Calculated properties

MgCdS$_2$ (100) (P$\bar{4}$m2, tetragonal), film thickness 18.3 Å by HLE17 -> ionization energy 7.50 eV
Rb$_4$SSe (11$\bar{2}$0) (R$\bar{3}$m, rhombohedral), film thickness 5.5 Å by PBEsol+D3(BJ) -> ionization energy 3.13 eV
TlPO$_3$ (001) (P2$_1$/c, monoclinic), film thickness 18.1 Å by DFT-HSE06 -> ionization energy 7.41 eV
ZrSnS$_4$ (C2/m, monoclinic), atomically thin sheet, 1-layer by HISS -> ionization energy 7.68 eV